First-principles data

Formula, Space group, System, Functional, κL ∥ a (within one 100 nm grain) [W m-1 K-1], Lattice thermal conductivity along the b axis within a single 100 nm grain [W m-1 K-1], Lattice thermal conductivity κL of an individual 100 nm crystallite along the c axis [W m-1 K-1]
CaSnO₃ (calcium stannate), No. 148, T = 600 K, DFT (r2SCAN), 4.6, 4.6, 3.2
Cu₂HgSiTe₂Se₂, No. 42, T = 300 K, r2SCAN+rVV10, 0.87, 0.88, 0.55